| formula | space group | method | ħω_p [eV] | root-mean-square Fermi velocity [×10⁵ m/s] | product of resistivity and mean free path [×10⁻¹⁶ Ω m²] | minimum unscreened plasma frequency [eV] | maximum Drude plasma frequency [eV] | ρ × λ (best axis) [×10⁻¹⁶ Ω m²] |
|---|---|---|---|---|---|---|---|---|
| V4As3 | C2/m | r2SCAN meta-GGA | 1.37 | 1.63 | 46.2 | 1.07 | 1.60 | 35.4 |
| Ti2CuZn3 | Pmm2 | r2SCAN meta-GGA | 2.90 | 3.32 | 20.7 | 1.52 | 4.46 | 9.48 |
| Hf2Ti3As2 | C2/m | r2SCAN meta-GGA | 1.95 | 2.00 | 28.7 | 1.67 | 2.18 | 22.7 |
| Y8P3Te4S | R-3m | r²SCAN+rVV10 | 3.22 | 5.30 | 27.2 | 2.16 | 3.64 | 21.8 |
| ScMg2Au3 | P4/mmm | r2SCAN meta-GGA | 6.42 | 8.50 | 10.9 | 5.98 | 6.62 | 10.1 |
| Sc2FeAl4Si2 | I4/mmm | r2SCAN meta-GGA | 2.58 | 3.22 | 26.0 | 2.53 | 2.60 | 24.3 |
| Sr3Pt3Zn8 | Immm | r2SCAN meta-GGA | 4.36 | 6.01 | 17.1 | 3.54 | 5.10 | 13.6 |
| AgSb | P-1 | r2SCAN meta-GGA | 5.62 | 9.25 | 15.6 | 2.70 | 6.91 | 10.8 |
| IrCu5 | C2/m | r2SCAN meta-GGA | 5.57 | 5.06 | 9.32 | 5.06 | 6.27 | 7.16 |
| LaYPt4Sn2 | P-6m2 | r2SCAN meta-GGA | 4.75 | 6.27 | 14.5 | 3.20 | 5.36 | 11.8 |
| ZrPd2Zn3 | P4mm | r2SCAN meta-GGA | 5.21 | 5.88 | 11.6 | 4.27 | 5.63 | 9.68 |
| CaNiGa | Pnma | r2SCAN meta-GGA | 3.48 | 4.07 | 17.4 | 3.09 | 3.87 | 14.1 |